{"formula": "Na4SrCS", "sg": "P-6m2", "xc": "PET-MAD-S 1.6 (machine-learned potential)", "volume [Å3/atom]": 23}
{"formula": "Sn2GePb", "sg": "I-42d", "case": "+0.75% uniaxial strain along [001]", "xc": "PBEsol", "volume [Å3/atom]": 33}
{"formula": "CaSiSe3", "sg": "Pm-3m", "xc": "HSE06", "volume [Å3/atom]": 23}
{"formula": "Cd3WN4", "sg": "I-42m", "xc": "HSE12s", "volume [Å3/atom]": 15}
{"formula": "TlSbF6 (thallium hexafluoroantimonate)", "sg": "R-3m", "case": "started as C2/m", "xc": "LDA", "volume [Å3/atom]": 15}
{"formula": "CuGaTeS", "sg": "Cc", "case": "+2% biaxial strain in the (001) plane", "xc": "HSE06", "volume [Å3/atom]": 23}
{"formula": "Mg3Cu2Pb2P4", "sg": "P-3m1", "xc": "PET-OMat-S (machine-learned potential)", "volume [Å3/atom]": 20}
{"formula": "Ti2V2C3", "sg": "R3m", "case": "-1% biaxial strain in the (0001) plane", "xc": "r²SCAN", "volume [Å3/atom]": 10}
{"formula": "Ba2CdF6", "sg": "I4/mmm", "xc": "vdW-DF2", "volume [Å3/atom]": 17}
{"formula": "Ba4CuAgIn2O8", "sg": "I4/mmm", "xc": "PBEsol", "volume [Å3/atom]": 19}
{"formula": "Au2ZnGa3", "sg": "Pn-3m", "xc": "HSE06", "volume [Å3/atom]": 19}
{"formula": "MgYPd4SnPb", "sg": "C2/m", "xc": "r²SCAN", "volume [Å3/atom]": 19}
{"formula": "Si5GeSn4", "sg": "R3m", "xc": "PET-MAD-S 1.6 (machine-learned potential)", "volume [Å3/atom]": 26}
{"formula": "sigma-phase Ta2Al", "xc": "PBEsol", "volume [Å3/atom]": 17}
{"formula": "La2FeNiO6", "sg": "R-3", "xc": "r²SCAN", "volume [Å3/atom]": 11}
{"formula": "ScAgSe2", "sg": "P-42_1m", "xc": "SevenNet-0 (machine-learned potential)", "volume [Å3/atom]": 22}